Computed values

* Cu3ZnTe4 (Cm), (101) surface: r2SCAN+rVV10 surface energy per unit area 0.48 J/m^2
* KNa2LiGe2Si2 (Pnma), (001) surface: r2SCAN surface energy per unit area 0.26 J/m^2
* VMn2C (Pnma), (010) surface: r2SCAN surface energy per unit area 2.14 J/m^2
* HfNbMn3Al(11-20) surface (P63mc, hexagonal): r2SCAN surface energy per unit area 2.16 J/m^2
* Ba4TiIr2O12(0001) surface (R-3m, rhombohedral): r2SCAN surface energy per unit area 0.30 J/m^2
* ZrWN2(111) surface (P21/m, monoclinic): r2SCAN surface energy per unit area 1.36 J/m^2
* CoAuO2(20-21) surface (P63/mmc, hexagonal), without spin polarization: r2SCAN (remark: may be polar) surface energy per unit area 1.45 J/m^2
* Co4NiGa5 (P4/m), (201) surface: r2SCAN surface energy per unit area 1.78 J/m^2
* K18VAs5S24 (P-4), (103) surface: r2SCAN surface energy per unit area 0.24 J/m^2
* Pb2ScRuO6 (C2/m), (11-2) surface: r2SCAN surface energy per unit area 1.03 J/m^2
* V4Rh (C2/m), (310) surface: r2SCAN surface energy per unit area 2.85 J/m^2
* La5Ta2O12(11-2) surface (C2/m, monoclinic): r2SCAN surface energy per unit area 0.73 J/m^2